Calculated properties

We ran DFT-r2SCAN on Mg2GaCr3S8 (R-3m, no. 166) and found that its ratio of bulk to shear moduli (K/G) is 2.38, its longitudinal sound velocity is 6.38 km s⁻¹, its transverse acoustic velocity is 3.31 km s⁻¹, its average acoustic velocity is 3.70 km s⁻¹, its θD is 413 K and its glass limit of κ_lat is 1.0 W/(m·K).

We ran DFT-r2SCAN on FeRh3Ga4 (P4/mmm, no. 123) and found that its number of electrons in occupied 3d states per Fe atom is 6.8, its DOS-weighted average of E − EF over occupied Fe 3d states is -2.51 eV, its number of electrons in occupied 4d states per Rh atom is 8.4, its DOS-weighted average of E − EF over occupied Rh 4d states is -3.09 eV, its number of electrons in occupied 4s states per Ga atom is 1.0 and its DOS-weighted average of E − EF over occupied Ga 4s states is -8.04 eV.

We ran r2SCAN+rVV10 on CaLa2AlN (P4/mmm, no. 123) and found that its volume-normalized absorption cross section of a small nanosphere in water (400–700 nm) is 20 μm²/μm³ and its volume-normalized absorption cross section of a small nanosphere in water (700–1350 nm) is 5.8 μm²/μm³.

When Co2Te3O8 (C2/c, no. 15) is calculated with r2SCAN+U, the magnitude of ms(Co) with SOC is 2.59 μB.